DFT results

* bare Cu(111), surface Cu atom (bonded to H and 9 Cu, and to Si of the adsorbate; 0.1 Å above the adsorbate-free surface's top heavy atom; one of 2 alike) beside intact adsorbed SiH3Me, coverage 1.14 per nm²: PBEsol ΔSCF on r2SCAN+rVV10 geometries (remark: its lab check passed, but had no case like this) Cu 2p3/2 binding energy (referenced to the Fermi level, calibrated to one measured line) 933.36 eV, ΔEB(Cu 2p3/2) relative to the substrate line 0.55 eV